{"compound": "paraguanajuatite (bismuth(III) selenide)", "system": "K-for-Bi substitution (KBi)", "method": "DFT-HSE06", "distance from the K atom to its nearest neighbour, Se (charge 0) [Å]": 3.10, "displacement of the K atom from the lattice site (charge 0) [Å]": 0.37, "distance from the K atom to its nearest neighbour, Se (charge -2) [Å]": 3.12, "displacement of the K atom from the lattice site (charge -2) [Å]": 0.07}